DFT results

HfTi₂Te₆ (P3̄1m, #162); r2SCAN+rVV10; stiffness coefficient c11 81.1 GPa; stiffness coefficient c12 18.7 GPa; stiffness coefficient c13 14.8 GPa; stiffness coefficient c33 34.6 GPa; stiffness coefficient c44 15.1 GPa; stiffness coefficient c15 5.2 GPa
Sr₂Ir₄ZnGa₃ (P4̄m2, #115); DFT (r2SCAN); stiffness coefficient c11 177 GPa; stiffness coefficient c12 74.7 GPa; stiffness coefficient c13 110 GPa; stiffness coefficient c33 170 GPa; stiffness coefficient c44 45.5 GPa; stiffness coefficient c66 46.4 GPa
Rh₃Bi₂S₂ (R3̄m, #166); DFT (r2SCAN); stiffness coefficient c11 133 GPa; stiffness coefficient c12 84.5 GPa; stiffness coefficient c13 79.1 GPa; stiffness coefficient c33 207 GPa; stiffness coefficient c44 53.0 GPa; stiffness coefficient c14 2.3 GPa
BaZn (Pm-3m); DFT (r2SCAN); stiffness coefficient c11 40.7 GPa; stiffness coefficient c12 14.1 GPa; stiffness coefficient c44 17.6 GPa
Zr₂V₂C₃ (C2/m, #12); DFT (r2SCAN); stiffness coefficient c46 -18.3 GPa
Mg₄ZnGa₂ (R3̄m, #166); DFT (r2SCAN); stiffness coefficient c11 82.1 GPa; stiffness coefficient c12 43.8 GPa; stiffness coefficient c13 25.9 GPa; stiffness coefficient c33 90.9 GPa; stiffness coefficient c44 19.2 GPa; stiffness coefficient c14 -14.6 GPa
Fe₂CrSe₄ (P1̄, #2); DFT (r2SCAN); stiffness coefficient c11 86.9 GPa; stiffness coefficient c12 37.7 GPa; stiffness coefficient c13 38.8 GPa; stiffness coefficient c22 120 GPa; stiffness coefficient c23 41.2 GPa; stiffness coefficient c33 106 GPa
Cu₈Fe₂O₅(PO₄)₄ (C2, #5); r2SCAN+U; stiffness coefficient c46 -3.6 GPa
Fe3B (Cmcm); DFT (r2SCAN); stiffness coefficient c11 299 GPa; stiffness coefficient c12 150 GPa; stiffness coefficient c13 166 GPa; stiffness coefficient c22 305 GPa; stiffness coefficient c23 169 GPa; stiffness coefficient c33 354 GPa
CaMgGe (Pnma, #62); DFT (r2SCAN); stiffness coefficient c44 50.6 GPa; stiffness coefficient c55 40.8 GPa; stiffness coefficient c66 44.1 GPa
Mg3In4Sn (C2/m); DFT (r2SCAN); stiffness coefficient c11 56.9 GPa; stiffness coefficient c12 41.3 GPa; stiffness coefficient c13 40.7 GPa; stiffness coefficient c22 57.9 GPa; stiffness coefficient c23 38.6 GPa; stiffness coefficient c33 67.0 GPa
Ba₂AgZn₃ (Cm, #8); DFT (r2SCAN); stiffness coefficient c44 9.9 GPa; stiffness coefficient c55 12.1 GPa; stiffness coefficient c66 8.6 GPa; stiffness coefficient c15 -3.6 GPa; stiffness coefficient c25 2.6 GPa; stiffness coefficient c35 -3.4 GPa
monazite-type CaSO₄; DFT (r2SCAN); stiffness coefficient c44 39.2 GPa; stiffness coefficient c55 35.6 GPa; stiffness coefficient c66 36.3 GPa; stiffness coefficient c15 1.4 GPa; stiffness coefficient c25 -9.6 GPa; stiffness coefficient c35 -10.9 GPa
Ca₂Sn₂S₅ (Cmc2₁, #36); r2SCAN+rVV10; stiffness coefficient c11 95.3 GPa; stiffness coefficient c12 11.6 GPa; stiffness coefficient c13 30.0 GPa; stiffness coefficient c22 19.6 GPa; stiffness coefficient c23 15.7 GPa; stiffness coefficient c33 58.6 GPa
YAl₆Si₁₈O₂N₃₀ (P1, #1); DFT (r2SCAN); stiffness coefficient c44 114 GPa; stiffness coefficient c55 115 GPa; stiffness coefficient c66 125 GPa; stiffness coefficient c14 6.9 GPa; stiffness coefficient c15 -10.9 GPa; stiffness coefficient c16 -5.4 GPa
Y₆CoZn₅ (Immm, #71); DFT (r2SCAN); stiffness coefficient c11 123 GPa; stiffness coefficient c12 48.5 GPa; stiffness coefficient c13 26.2 GPa; stiffness coefficient c22 103 GPa; stiffness coefficient c23 46.5 GPa; stiffness coefficient c33 123 GPa
Zr2Ni12P7 (P-6); DFT (r2SCAN); stiffness coefficient c11 323 GPa; stiffness coefficient c12 166 GPa; stiffness coefficient c13 146 GPa; stiffness coefficient c33 306 GPa; stiffness coefficient c44 82.7 GPa
Zr₃C₂N (C2/c, #15); DFT (r2SCAN); stiffness coefficient c46 10.3 GPa
RhIr₅B₄ (C2/m, #12); DFT (r2SCAN); stiffness coefficient c44 108 GPa; stiffness coefficient c55 100 GPa; stiffness coefficient c66 154 GPa; stiffness coefficient c15 79.5 GPa; stiffness coefficient c25 8.5 GPa; stiffness coefficient c35 -76.0 GPa
TiTaMoAl (P4mm, #99); DFT (r2SCAN); stiffness coefficient c11 273 GPa; stiffness coefficient c12 127 GPa; stiffness coefficient c13 117 GPa; stiffness coefficient c33 246 GPa; stiffness coefficient c44 85.1 GPa; stiffness coefficient c66 87.7 GPa
ordered Sr₀.₅Ca₀.₅Cu (R3m, #160); r2SCAN+rVV10; stiffness coefficient c11 63.5 GPa; stiffness coefficient c12 28.0 GPa; stiffness coefficient c13 14.1 GPa; stiffness coefficient c33 37.8 GPa; stiffness coefficient c44 8.3 GPa; stiffness coefficient c14 2.9 GPa
Ca₅Ir (Pnma, #62); DFT (r2SCAN); stiffness coefficient c44 11.4 GPa; stiffness coefficient c55 21.9 GPa; stiffness coefficient c66 19.5 GPa
BaAg₄In₆ (P6̄m2, #187); DFT (r2SCAN); stiffness coefficient c11 82.1 GPa; stiffness coefficient c12 48.7 GPa; stiffness coefficient c13 43.2 GPa; stiffness coefficient c33 79.5 GPa; stiffness coefficient c44 23.6 GPa
Lu2Mo3O12 (Pbcn); DFT (r2SCAN); stiffness coefficient c11 40.9 GPa; stiffness coefficient c12 7.4 GPa; stiffness coefficient c13 5.3 GPa; stiffness coefficient c22 80.7 GPa; stiffness coefficient c23 44.9 GPa; stiffness coefficient c33 79.3 GPa
C14H6CuN7 (C2221); r2SCAN+rVV10 (remark: elastically unstable); stiffness coefficient c44 1.3 GPa; stiffness coefficient c55 12.1 GPa; stiffness coefficient c66 -0.6 GPa
Sr₂NiCuGe₄ (Amm2, #38); DFT (r2SCAN); stiffness coefficient c44 43.0 GPa; stiffness coefficient c55 58.5 GPa; stiffness coefficient c66 41.1 GPa
ordered Hf₀.₂₅Zr₀.₇₅Co (Pmmm, #47); DFT (r2SCAN); stiffness coefficient c11 237 GPa; stiffness coefficient c12 86.4 GPa; stiffness coefficient c13 86.9 GPa; stiffness coefficient c22 231 GPa; stiffness coefficient c23 93.8 GPa; stiffness coefficient c33 231 GPa
Y₂O₃ (P2₁/m, #11); DFT (r2SCAN); stiffness coefficient c44 51.7 GPa; stiffness coefficient c55 80.1 GPa; stiffness coefficient c66 13.3 GPa; stiffness coefficient c15 5.2 GPa; stiffness coefficient c25 -3.6 GPa; stiffness coefficient c35 -6.2 GPa
Bi₂B₈O₁₅ (P1̄, #2); DFT (r2SCAN); stiffness coefficient c11 136 GPa; stiffness coefficient c12 32.1 GPa; stiffness coefficient c13 7.2 GPa; stiffness coefficient c22 147 GPa; stiffness coefficient c23 -1.2 GPa; stiffness coefficient c33 50.8 GPa
Nd4B4O11F2 (C2/c); DFT (r2SCAN); stiffness coefficient c44 73.2 GPa; stiffness coefficient c55 65.2 GPa; stiffness coefficient c66 71.2 GPa; stiffness coefficient c15 -15.2 GPa; stiffness coefficient c25 -5.8 GPa; stiffness coefficient c35 -3.6 GPa
Hf3ZrIn2C2 (P3m1); DFT (r2SCAN); stiffness coefficient c11 286 GPa; stiffness coefficient c12 67.3 GPa; stiffness coefficient c13 64.9 GPa; stiffness coefficient c33 255 GPa; stiffness coefficient c44 87.6 GPa; stiffness coefficient c14 -1.3 GPa
MgPtCuAl (F4̄3m, #216); DFT (r2SCAN); stiffness coefficient c11 166 GPa; stiffness coefficient c12 123 GPa; stiffness coefficient c44 86.6 GPa